DFT (r2SCAN) gives orthorhombic KInAs4 [Pnma] a formation enthalpy of -0.4 eV per atom.